DFT results

PBEsol gives Sr2IrPtSi2 [P-4m2, no. 115] a density of states N(E) averaged over approximately EF ± 0.2 eV of 0.328 states/eV per atom.
vdW-DF2 predicts that La4IrSeS2 [P2/m, no. 10] has a density of states N(E) averaged over approximately EF ± 0.2 eV of 0.804 states/eV per atom.
r²SCAN predicts that Pd5CuCd4 [P4/mmm, no. 123] (+4.5% uniaxial strain along [110], other dimensions held) has a density of states N(E) averaged over approximately EF ± 0.2 eV of 0.287 states/eV per atom, an elastic strain energy of 18.51 meV atom⁻¹ and a σ (uniaxial, tension positive) of 7.741 GPa.
HSE06 gives Hg7Al [Fm-3m, no. 225] a density of states N(E) averaged over approximately EF ± 0.2 eV of 0.283 states/eV per atom.
PBEsol predicts that BaSrTiRuO6 [F-43m] has a density of states N(E) averaged over approximately EF ± 0.2 eV of 0.284 states/eV per atom, a spin polarization ratio near the Fermi energy of -47.60 % and a maximum site-projected spin moment of 1.128 Bohr magnetons.
PBEsol predicts that La2Pt3Hg3 [Amm2] (-1.6% biaxial strain in the (001) plane) has a density of states N(E) averaged over approximately EF ± 0.2 eV of 0.521 states/eV per atom, an elastic strain energy of 4.296 meV atom⁻¹ and an average in-plane stress (σxx + σyy)/2 (tensile > 0) of -2.016 GPa.
r²SCAN predicts that LaPd6Bi [P4/mmm, no. 123] has a density of states N(E) averaged over approximately EF ± 0.2 eV of 0.294 states/eV per atom, a shear modulus (VRH average) of 43.39 GPa, a Hill-averaged Young's modulus of 117.1 GPa, an elastic stiffness c11 of 180.3 GPa, an elastic stiffness c12 of 97.84 GPa and an elastic stiffness c13 of 108.5 GPa.
LDA predicts that Hf4Cr2IrRh [P4/mmm, no. 123] has a density of states N(E) averaged over approximately EF ± 0.2 eV of 0.869 states/eV per atom, a maximum site-projected spin moment of 0.000 Bohr magnetons and a spin polarization ratio near the Fermi energy of -14.07 %.